{"compound": "ScZr₄Ru₅", "space_group": "No. 123", "method": "r2SCAN", "shear modulus G [GPa]": 87.2, "elastic modulus (E) [GPa]": 226, "Poisson's coefficient ν": 0.29, "volumetric mass density [g cm⁻³]": 8.86, "bulk modulus (K) [GPa]": 182, "A_U": 0.47}
{"compound": "ScHfCu₆", "space_group": "No. 25", "method": "r2SCAN", "shear modulus G [GPa]": 42.3, "elastic modulus (E) [GPa]": 115, "Poisson's coefficient ν": 0.36, "volumetric mass density [g cm⁻³]": 9.05, "bulk modulus (K) [GPa]": 136, "A_U": 0.48}
{"compound": "C₂H₃CdCl₂N₃S", "space_group": "No. 14", "method": "r2SCAN+rVV10", "shear modulus G [GPa]": 8.7, "elastic modulus (E) [GPa]": 22.8, "Poisson's coefficient ν": 0.31, "volumetric mass density [g cm⁻³]": 2.76, "bulk modulus (K) [GPa]": 17.7, "A_U": 3.1}
{"compound": "HfTi5", "space_group": "P-62m", "method": "r2SCAN", "shear modulus G [GPa]": 50.4, "elastic modulus (E) [GPa]": 132, "Poisson's coefficient ν": 0.31, "volumetric mass density [g cm⁻³]": 6.37, "bulk modulus (K) [GPa]": 115, "A_U": 0.05}
{"compound": "Sc₃Ni₂Cu₃", "space_group": "No. 189", "method": "r2SCAN", "shear modulus G [GPa]": 32.7, "elastic modulus (E) [GPa]": 89.0, "Poisson's coefficient ν": 0.36, "volumetric mass density [g cm⁻³]": 5.94, "bulk modulus (K) [GPa]": 107, "A_U": 0.99}
{"compound": "Nb4W4Mo3", "space_group": "C2/m", "method": "r2SCAN", "shear modulus G [GPa]": 101, "elastic modulus (E) [GPa]": 268, "Poisson's coefficient ν": 0.32, "volumetric mass density [g cm⁻³]": 12.8, "bulk modulus (K) [GPa]": 252, "A_U": 0.32}
{"compound": "hexagonal Ni₃N", "method": "r2SCAN", "shear modulus G [GPa]": 79.4, "elastic modulus (E) [GPa]": 213, "Poisson's coefficient ν": 0.34, "volumetric mass density [g cm⁻³]": 8.22, "bulk modulus (K) [GPa]": 222, "A_U": 0.09, "experimental value": "Ni3N (hexagonal, P6322): density 7.66 g/cm³"}
{"compound": "V₃Cr₃Ge₂", "space_group": "No. 155", "method": "r2SCAN", "shear modulus G [GPa]": 125, "elastic modulus (E) [GPa]": 276, "Poisson's coefficient ν": 0.10, "volumetric mass density [g cm⁻³]": 7.51, "bulk modulus (K) [GPa]": 115, "A_U": 0.10}